Simulation summary

Formula; Space group; Method; DOS near EF (about ±0.2 eV) [states/eV per atom]; Spin polarization near EF [%]; Maximum site-projected spin moment [μ_B]
tetragonal EuZnSbF; P4/nmm; r²SCAN; 2.195; 99.12; 6.562